Calculated properties

With r2SCAN, we obtain for a Zn atom (neighbours O at 1.92, 2.01 and 2.10 Å; H at 1.74 Å; nearest metal Zn at 2.91 Å; 1.74 Å from the defect) at an O vacancy holding one H (charge 0; as H on metal; the missing O was bonded to 2 In and 2 Zn; nearest metals In at 1.8 Å, In at 2.2 Å, Zn at 2.3 Å, Zn at 2.5 Å and Ga at 4.0 Å) in InGaZnO$_4$ in a low-density amorphous state at 5.24 g/cm³ (remark: a learned potential made the glass; this form is never the stable one in HSE06) an atomic s spin population ρ$_s$ in the PAW sphere of 0.009 electrons, a p-orbital spin population in the atom's PAW sphere of 0.014 electrons and a d-orbital spin population in the atom's PAW sphere of 0.006 electrons.